When the gas-phase dissociative electron attachment e⁻ + SiI(NMe2)3 → Si(NMe2)3⁻ + I is calculated with PBE0-D3(BJ)//ωB97X-D3(BJ) (remark: not checked against measurements), the thermochemical threshold Eth(0 K) is 2.66 eV.
When the gas-phase dissociative electron attachment e⁻ + nHexNH2 → NH2CH2CH2CH2CH2 + C2H5⁻ (parent molecule: hexylamine) is calculated with CCSD(T)//ωB97X-D3(BJ) (remark: not checked against measurements), the thermochemical threshold Eth(0 K) is 3.97 eV.
When e + WO2Cl2 → Cl + WO2Cl+ + 2e (dissociative ionization, gas phase) is calculated with r2SCAN-D4//ωB97X-D3(BJ) (remark: not checked against measurements), the thermochemical threshold Eth(0 K) is 14.15 eV.
When the dissociative attachment process e + IrFCl2 → Cl + IrFCl⁻ in the gas phase is calculated with CCSD(T)//ωB97X-D3(BJ) (remark: not checked against measurements), the thermochemical threshold Eth(0 K) is -0.43 eV.
When the gas-phase dissociative ionization e⁻ + SnH3(NHtBu) → SnH3⁺ + NHtBu + 2 e⁻ is calculated with PBE0-D3(BJ)//ωB97X-D3(BJ) (remark: not checked against measurements), the thermochemical threshold Eth(0 K) is 10.38 eV.
When the gas-phase dissociative ionization e⁻ + MnOBr2 → MnOBr + Br⁺ + 2 e⁻ is calculated with CCSD(T)//ωB97X-D3(BJ) (remark: not checked against measurements; some of this molecule's thresholds have a large triples correction; spin-contaminated), the thermochemical threshold Eth(0 K) is 14.03 eV.
When the dissociative attachment process e + SbHCl → Cl + SbH⁻ in the gas phase is calculated with ωB97M-V//ωB97X-D3(BJ) (remark: not checked against measurements), the thermochemical threshold Eth(0 K) is 1.90 eV.
When the gas-phase dissociative ionization e⁻ + SnMe3(NC4H8) → SnMe3⁺ + NC4H8 + 2 e⁻ (ligand: pyrrolidino) is calculated with ωB97M-V//ωB97X-D3(BJ) (remark: not checked against measurements), the thermochemical threshold Eth(0 K) is 9.00 eV.
When e + SnF4(PH3) → F + SnF3(PH3)+ + 2e (dissociative ionization, gas phase) is calculated with B2GP-PLYP-D3(BJ)//ωB97X-D3(BJ) (remark: not checked against measurements), the thermochemical threshold Eth(0 K) is 12.29 eV.
When the gas-phase ion-pair formation e⁻ + 4-MeC6H4NH2 → C7H8N⁺ (SMILES Cc1ccc([NH])cc1) + H⁻ + e⁻ (parent molecule: 4-methylaniline) is calculated with PBE0-D3(BJ)//ωB97X-D3(BJ) (remark: not checked against measurements), the thermochemical threshold Eth(0 K) is 10.80 eV.
When the gas-phase dissociative electron attachment e⁻ + n-C4F9 → 1-C4F8 + F⁻ (parent molecule: nonafluorobutyl radical) is calculated with PBE0-D3(BJ)//ωB97X-D3(BJ) (remark: not checked against measurements), the thermochemical threshold Eth(0 K) is -0.75 eV.
We ran r2SCAN-D4//ωB97X-D3(BJ) on the gas-phase ion-pair process e⁻ + SnCl2(OH)2 → SnCl2(OH)⁺ + OH⁻ + e⁻ (remark: not checked against measurements) and found that its thermochemical threshold Eth(0 K) is 10.45 eV.